Simulation summary

Pt at the coincidence-site-lattice interface Cu(111)/bcc Ta(110), minimum-energy site, one solute / 0.78 nm², 14:10 surface supercell match, θ = 10.2°, Ta strains 3.1% and -2.7%
functional: r2SCAN
remark: an idealized interface, with no sites tried inside the Ta
shortest Pt-Cu distance from the solute: 2.55 Å
shortest Pt-Ta distance from the solute: 2.61 Å
Bader charge of the Pt solute: -1.10 e
Voronoi volume of the Pt solute: 13.8 Å³